- Cu$_6$ZnFe$_2$Sn$_3$S$_{12}$ (space group I$\bar{4}$, tetragonal): r²SCAN magnitude of m$_s$(Fe) with SOC 3.22 Bohr magnetons
- La$_3$OsO$_8$ (space group P$\bar{1}$, triclinic): r²SCAN magnitude of m$_s$(Os) with SOC 0.32 Bohr magnetons
- Cs$_2$SrNpO$_6$ (space group Fm$\bar{3}$m, cubic): r²SCAN magnitude of m$_s$(O) with SOC 0.11 Bohr magnetons, net spin moment μ$_S$ from a spin-orbit calculation 0.78 μB per formula unit
- K$_6$AmO$_6$ (space group R$\bar{3}$, rhombohedral): r²SCAN magnitude of m$_s$(Am) with SOC 3.07 Bohr magnetons, magnitude of m$_s$(O) with SOC 0.10 Bohr magnetons, net spin moment μ$_S$ from a spin-orbit calculation 2.86 μB per formula unit
- Y$_3$ScSb$_2$ (space group Immm, orthorhombic): r2SCAN+rVV10 magnitude of m$_s$(Sc) with SOC 0.66 Bohr magnetons, net spin moment μ$_S$ from a spin-orbit calculation 2.74 μB per formula unit
- Na3Cu2IrO6 (space group C2/m): r²SCAN magnitude of m$_s$(Cu) with SOC 0.83 Bohr magnetons, magnitude of m$_s$(Ir) with SOC 0.45 Bohr magnetons, magnitude of m$_s$(O) with SOC 0.26 Bohr magnetons
- LaCmO$_2$Cl$_2$ (space group P4mm, tetragonal): r²SCAN magnitude of the Cm spin magnetic moment with spin-orbit coupling 6.22 Bohr magnetons
- La$_4$Cd$_2$TlIn (space group R$\bar{3}$m, rhombohedral): r²SCAN magnitude of m$_s$(La) with SOC 0.22 Bohr magnetons, net spin moment μ$_S$ from a spin-orbit calculation 1.98 μB per formula unit
- MnAu$_4$ (space group I4/mmm, tetragonal): r²SCAN magnitude of m$_s$(Mn) with SOC 4.14 Bohr magnetons
- YbNi5 (space group P6/mmm): r²SCAN magnitude of m$_s$(Yb) with SOC 0.32 Bohr magnetons, magnitude of m$_s$(Ni) with SOC 0.54 Bohr magnetons, net spin moment μ$_S$ from a spin-orbit calculation 2.64 μB per formula unit
- ordered USe1.5S0.5 (space group C2/m): r2SCAN+rVV10 magnitude of m$_s$(U) with SOC 1.82 Bohr magnetons
- NaAg$_2$PuCl$_6$ (space group R$\bar{3}$, rhombohedral): r2SCAN+rVV10 magnitude of m$_s$(Pu) with SOC 4.54 Bohr magnetons, net spin moment μ$_S$ from a spin-orbit calculation 4.85 μB per formula unit